Computed values

## Ir4HgAl3 (space group No. 123), at the lattice parameters of Ir4HgGa3
LDA results
calculated band gap: 0.00 eV